{"formula": "BaCdPF", "sg": "P4/nmm", "case": "+4.5% biaxial strain in the (001) plane", "xc": "LDA", "computed smallest direct gap [eV]": 0.573}
{"formula": "Zr2MoN3", "sg": "I4/mmm", "xc": "r²SCAN", "N(E) within ~0.4 eV of E_F [states/eV per atom]": 0.418}
{"formula": "WMoO6", "sg": "Pmn21", "case": "+2% biaxial strain in the (010) plane", "xc": "HSE06@PBE", "computed smallest direct gap [eV]": 4.191}
{"formula": "ZrGeO4", "sg": "I-4m2", "xc": "MACE-MPA-0+D3(BJ) (machine-learned potential)", "lowest ω_opt(Γ) (< 0 if imaginary) [cm^-1]": 137.0}
{"formula": "chalcopyrite MgGeAs2", "xc": "PBE+D3(BJ)", "m_h* (harmonic average over directions) [m_e]": 0.124}
{"formula": "AgTl", "sg": "P4/mmm", "xc": "LDA", "K_0 [GPa]": 70}
{"formula": "Ir2WTiO8", "sg": "Pm", "xc": "CHGNet 0.3.0 (machine-learned potential)", "remark": "without LO-TO splitting", "ω_max(Γ) [cm^-1]": 678}
{"formula": "Ti7CN6", "sg": "R-3m", "case": "-3.6% uniaxial strain along [1-100]", "xc": "GGA-PBEsol", "computed band gap [eV]": 0.0}